{"formula": "NPdTiZr2", "sg": "P4/mmm, tetragonal", "xc": "DFT-r2SCAN", "minimum titanium–nitrogen bond distance d_min [Å]": 2.02, "minimum zirconium–nitrogen bond distance d_min [Å]": 2.24, "minimum zirconium–palladium bond distance d_min [Å]": 3.01}
{"formula": "Ba6H8S", "sg": "R-3, rhombohedral", "xc": "DFT-r2SCAN", "minimum barium–hydrogen bond distance d_min [Å]": 2.63, "minimum barium–sulfur bond distance d_min [Å]": 3.15}
{"formula": "B6ClO10Rb3", "sg": "R3m, rhombohedral", "xc": "DFT-r2SCAN", "minimum boron–oxygen bond distance d_min [Å]": 1.36, "minimum rubidium–oxygen bond distance d_min [Å]": 2.85, "minimum rubidium–chlorine bond distance d_min [Å]": 3.34}
{"formula": "CuTe3ThTl", "sg": "Cmcm, orthorhombic", "xc": "r2SCAN+rVV10", "minimum copper–tellurium bond distance d_min [Å]": 2.64, "minimum thorium–tellurium bond distance d_min [Å]": 3.08, "minimum thallium–tellurium bond distance d_min [Å]": 3.46}
{"formula": "HgRbSmTe3", "sg": "Cmcm, orthorhombic", "xc": "r2SCAN+rVV10", "minimum mercury–tellurium bond distance d_min [Å]": 2.79, "minimum samarium–tellurium bond distance d_min [Å]": 3.16, "minimum rubidium–tellurium bond distance d_min [Å]": 3.66}
{"formula": "GeLa4Ru", "sg": "C2/c, monoclinic", "xc": "DFT-r2SCAN", "minimum lanthanum–ruthenium bond distance d_min [Å]": 2.74, "minimum lanthanum–germanium bond distance d_min [Å]": 3.16}
{"formula": "Ba2N4RbRe", "sg": "P21, monoclinic", "xc": "DFT-r2SCAN", "minimum rhenium–nitrogen bond distance d_min [Å]": 1.80, "minimum barium–nitrogen bond distance d_min [Å]": 2.62, "minimum rubidium–nitrogen bond distance d_min [Å]": 2.73}
{"formula": "IrRhScZn", "sg": "Pmmm, orthorhombic", "xc": "DFT-r2SCAN", "minimum iridium–zinc bond distance d_min [Å]": 2.67, "minimum scandium–rhodium bond distance d_min [Å]": 2.67}
{"formula": "Co4Ge5", "sg": "P21/m", "xc": "DFT-r2SCAN", "minimum cobalt–germanium bond distance d_min [Å]": 2.27}
{"formula": "C2GeHf4P", "sg": "P-6m2, hexagonal", "xc": "DFT-r2SCAN", "minimum hafnium–carbon bond distance d_min [Å]": 2.29, "minimum hafnium–phosphorus bond distance d_min [Å]": 2.62, "minimum hafnium–germanium bond distance d_min [Å]": 2.85}
{"formula": "palladium(IV) oxide (PdO2)", "sg": "Pnnm, orthorhombic", "xc": "DFT-r2SCAN", "minimum palladium–oxygen bond distance d_min [Å]": 1.99}
{"formula": "alpha-potassium aluminium hydride", "xc": "DFT-r2SCAN", "minimum aluminum–hydrogen bond distance d_min [Å]": 1.62, "minimum potassium–hydrogen bond distance d_min [Å]": 2.66}